Computed values

When ZrHfGeN (R3m) is calculated with PBEsol, the formation energy is -1.2 eV/atom.